Calculated properties

| Crystal | Space group | Case | Theory | Remark | Result |
|---|---|---|---|---|---|
| Al5Co2Cu2Ir | C2/m, No. 12 | - | r²SCAN | - | a-axis lattice constant 11.96 angstrom; lattice parameter b 3.975 angstrom; unit cell dimension c 6.652 angstrom; density ρ 7.085 g/cm³; average distance from each atom to its closest neighbor 2.434 angstrom; conventional unit-cell parameter β 122.0 degrees |
| La2Mg3O6 | R3m, No. 160 | - | GW (G₀W₀@HSE06) | - | calculated minimum direct band gap 3.026 eV |
| Cu2Ga2HfZr | P-3m1, No. 164 | - | r2SCAN+rVV10 | doubtful: the cells may differ in a second way, such as a distortion that only some of them made, so their differences needn't come from the stated change | E_rel (reference: P-6m2 ordering, 50% unlike pairs) -3.767 meV/atom |
| CaNi8Sn4Sr | I422, No. 97 | +1.6% biaxial strain in the (110) plane | r²SCAN | - | volume per atom 16.8 Å³ per atom |